Simulation summary

r2SCAN meta-GGA gives a (001)-oriented monoclinic AlPdF5 surface in C2/c a CO adsorption energy E_ads from the exchange-correlation functional used in this trial of -1.06 eV and an internal bond length r of CO(ads) of 1.124 Å.
r2SCAN+rVV10 gives a (110)-oriented orthorhombic AgBi2O6P surface in Pna21 (slab: large) a CO adsorption energy E_ads from the exchange-correlation functional used in this trial of -1.13 eV.
r2SCAN meta-GGA predicts that the (010) surface of AgCr2F7 in Pnma has a CO adsorption energy E_ads from the exchange-correlation functional used in this trial of -1.00 eV and an internal bond length r of CO(ads) of 1.129 Å.
r2SCAN+rVV10 predicts that a (11-20)-oriented rhombohedral Be3HgI6 surface in R-3 has a CO adsorption energy E_ads from the exchange-correlation functional used in this trial of -0.74 eV and an internal bond length r of CO(ads) of 1.124 Å.
r2SCAN meta-GGA predicts that a (01-12)-oriented rhombohedral CrAlF6 surface in R-3 has a CO adsorption energy E_ads from the exchange-correlation functional used in this trial of -0.72 eV and an internal bond length r of CO(ads) of 1.118 Å.
r2SCAN+rVV10 gives a (11-20)-oriented rhombohedral IrSc7Br12 surface in R-3 a CO adsorption energy E_ads from the exchange-correlation functional used in this trial of -0.65 eV and an internal bond length r of CO(ads) of 1.129 Å.
r2SCAN meta-GGA gives the (01-12) surface of ZnSnF6 in R-3 a CO adsorption energy E_ads from the exchange-correlation functional used in this trial of -0.46 eV and an internal bond length r of CO(ads) of 1.120 Å.
r2SCAN meta-GGA predicts that the (01-12) surface of LuAlF6 in R-3 has a CO adsorption energy E_ads from the exchange-correlation functional used in this trial of -0.40 eV.
r2SCAN meta-GGA gives a (011)-oriented monoclinic RhAlF6 surface in P21/c a CO adsorption energy E_ads from the exchange-correlation functional used in this trial of -2.53 eV and an internal bond length r of CO(ads) of 1.125 Å.
r2SCAN meta-GGA gives a (110)-oriented tetragonal NiMg2F6 surface in P42/mnm a CO adsorption energy E_ads from the exchange-correlation functional used in this trial of -0.87 eV and an internal bond length r of CO(ads) of 1.120 Å.
r2SCAN+rVV10 gives a (100)-oriented monoclinic ScSbSe3 surface in C2/c (slab: large) a CO adsorption energy E_ads from the exchange-correlation functional used in this trial of -0.71 eV.
r2SCAN meta-GGA gives a (100)-oriented tetragonal RhMg4LiF12 surface in I41md a CO adsorption energy E_ads from the exchange-correlation functional used in this trial of -2.62 eV and an internal bond length r of CO(ads) of 1.126 Å.